Calculated properties

Pt$_{2}$Se$_{6}$Sn (space group R$\bar{3}$, no. 148) by HSE => calculated energy band gap 0.00 eV
(11$\bar{2}$0) ordered Cd$_{0.5}$Zn$_{0.5}$S surface (space group R3m, no. 160), 5.9 Å slab by r²SCAN => average distance from each atom to its closest neighbor 2.334 angstrom, z$_{max}$ − z$_{min}$ of the slab's atomic positions 4.421 angstrom, closest atom–atom distance 2.253 angstrom
ordered In$_{0.5}$Ga$_{0.5}$Se (space group R3m, no. 160), freestanding sheet, number of layers: 2 by r2SCAN+D3(BJ) => calculated E$_{g}$ (direct) 1.466 eV
BiSb$_{3}$SeTe$_{5}$ (space group Cm, no. 8), freestanding sheet, number of layers: 2 by HSE => calculated energy band gap 0.60 eV
CN$_{2}$Nb$_{3}$ (space group P$\bar{6}$m2, no. 187), neutral point defect V$_\text{C}$, 24-atom supercell, referenced to the pure elements by MACE-MPA-0 (machine-learned potential) => E$_{f}$ 1.17 eV
(010) CoSiV surface (space group Pnma, no. 62), 7.0 Å slab by PET-OMat-S (machine-learned potential) => surface energy γ 2.84 J m⁻²
monoclinic ZrO2 (space group P21/c), (010) surface, 10.5 Å film by LDA (remark: doubtful: it includes the strain energy of another functional's geometry) => surface energy γ 2.61 J m⁻² [observed: ZrO2 (monoclinic, P21/c): mean surface energy = 3.4 J/m² (surface enthalpy, anhydrous surface, averaged over facets, calorimetry on nanoparticles)]
1T-PtSe2 (space group P-3m1), Bi substituting for Se, 1 in 18 by SevenNet-0 (machine-learned potential) (remark: doubtful: it includes the strain energy of another functional's geometry) => ΔE$_{sub}$ -0.16 eV
NaPt$_{2}$Se$_{3}$ (space group P6$_{3}$mc, no. 186), neutral point defect Na$_\text{Pt}$ (6-fold site), 24-atom supercell, referenced to the pure elements by revTPSS (remark: doubtful: it includes the strain energy of another functional's geometry) => E$_{f}$ 1.30 eV
Zn2In2Se3S (space group P4/mmm) by r2SCAN+rVV10 (remark: doubtful: the cell and its end members may not have kept one structure) => energy of mixing ΔE$_{mix}$ (reference states: In$_{4}$Se$_{3}$S and Zn$_{4}$Se$_{3}$S, both in space group Pm$\bar{3}$m) 10.45 meV atom⁻¹
(100) InLi$_{2}$O$_{4}$Sc surface (space group I$\bar{4}$m2, no. 119), 8.5 Å slab by GGA-PBEsol => electron affinity χ 2.72 eV
HfSe$_{6}$TiZr (space group P312, no. 149), freestanding sheet, number of layers: 2 by PBE+D3(BJ) => average distance from each atom to its closest neighbor 2.597 angstrom, geometric thickness (center to center of the outermost atoms) 9.183 angstrom, mean layer spacing 6.018 angstrom
AsIMg$_{2}$ (space group R3m, no. 160) by HSEsol => calculated largest energy gap near the Fermi level 1.380 eV, calculated energy gap between occupied and unoccupied states 1.380 eV
BaHf$_{2}$O$_{6}$Sr (space group P4/mmm, no. 123) by GGA-PBEsol => average volume per atom 14.1 Å^3/atom
ordered W$_{0.5}$Mo$_{0.5}$Te$_{2}$ (space group P$\bar{3}$m1, no. 164), point defect Bi$_\text{Te}$ (site 3 of 4), 1 out of 24 by rVV10 => ΔE$_{sub}$ 1.33 eV
Ru (space group Fm-3m), (001) surface, 9.5 Å film by GGA-PBE => average distance from each atom to its closest neighbor 2.635 angstrom, z$_{max}$ − z$_{min}$ of the slab's atomic positions 7.450 angstrom, closest atom–atom distance 2.620 angstrom
HfTi3N4 (space group R-3m), Zr substituting for Hf, 1 in 4 by GGA-PBEsol => electronic DOS in a window of about ±0.4 eV centered on the Fermi energy 0.380 states/eV per atom
As$_{3}$Ga$_{3}$InSb (space group Amm2, no. 38) by GGA-PBE => highest Γ-point phonon frequency of the simulation cell 230.8 cm⁻¹, energy of mixing ΔE$_{mix}$ (reference states: InGa$_{3}$Sb$_{4}$ and InGa$_{3}$As$_{4}$, both in space group Amm2) 42.74 meV atom⁻¹
Ga6PAs2Sb3 (space group Pm), neutral Ga vacancy (site 5 of 6), 24-atom cell, from the pure elements by PBE+D3 (remark: doubtful: it includes the strain energy of another functional's geometry) => E$_{f}$ 1.29 eV
CGeSiSn (space group P3m1, no. 156) by GGA-PBEsol => ΔE$_{f}$ 0.38 eV per atom
Br$_{4}$CdFe (space group C2/m, no. 12) by rVV10 => a-axis length 12.57 angstrom, b lattice parameter 3.877 angstrom, c-axis length 6.882 angstrom, calculated density 4.915 g cm⁻³, average distance from each atom to its closest neighbor 2.691 angstrom, angle β between the conventional lattice vectors a and c 100.5 °
diamond cubic Si (space group Fd$\bar{3}$m, no. 227), point defect In$_\text{Si}$, 1 out of 54 by LDA (remark: doubtful: it includes the strain energy of another functional's geometry) => ΔE$_{sub}$ 1.51 eV
AlCu$_{3}$In$_{2}$O$_{6}$ (space group C2/m, no. 12), neutral point defect V$_\text{O}$ (next to 2 Al, 1 Cu and 1 In), 36-atom simulation cell by vdW-DF-C09 => calculated largest energy gap near the Fermi level 1.243 eV, calculated energy gap between occupied and unoccupied states 1.243 eV
Ge$_{2}$O$_{8}$SnW (space group Cmm2, no. 35), point defect Ga$_\text{Ge}$ (site 2 of 2), 1 out of 4 by GGA-PBE => electronic DOS in a window of about ±0.4 eV centered on the Fermi energy 0.204 states/eV per atom
(11$\bar{2}$0) HgSTeZn surface (space group P3m1, no. 156), 6.5 Å slab by PET-OMat-S (machine-learned potential) => surface energy γ 0.16 J m⁻²
(100) GeSiW surface (space group I4mm, no. 107), 9.9 Å slab by LDA => electronic DOS in a window of about ±0.2 eV centered on the Fermi energy 0.586 states/eV per atom
(010) ordered Sc$_{0.5}$Al$_{0.5}$N surface (space group C2/m, no. 12), 4.5 Å slab by HSE => calculated E$_{g}$ (direct) 1.325 eV
(11$\bar{2}$0) GaInO$_{4}$Zn surface (space group R3m, no. 160), 8.3 Å slab by GGA-PBE => electron affinity χ 4.61 eV
HgPbTe$_{2}$ (space group R3m, no. 160), freestanding sheet, number of layers: 2 by PBE+D3(BJ) (remark: doubtful) => ionisation energy 5.09 eV
CaSb$_{2}$Zn$_{2}$, (10$\bar{1}$1) slab, thickness ≈ 14 Å, Mg substituted for the outermost Zn by GGA-PBE => electron affinity χ 3.02 eV
ordered Hf$_{0.5}$Ti$_{0.5}$O$_{2}$ (space group Pmc2$_{1}$, no. 26), neutral point defect V$_\text{Hf}$, 24-atom supercell, referenced to the pure elements by r2SCAN+rVV10 (remark: doubtful: it includes the strain energy of another functional's geometry) => E$_{f}$ 15.70 eV
(0001) β-N$_{4}$Si$_{3}$ surface (space group P6$_{3}$/m, no. 176), 4.4 Å slab by PBE+D3 => ionisation energy 5.83 eV